First-principles data

According to DFT (r2SCAN), NiGe4 (space group P3121) (+2% biaxial strain in the (0001) plane, other dimensions held) has an average DOS within approximately ±0.4 eV of the Fermi level of 0.373 states/eV per atom, a strain energy Es of 8.355 meV atom⁻¹ and a mean in-plane stress (negative in compression) of 4.071 GPa.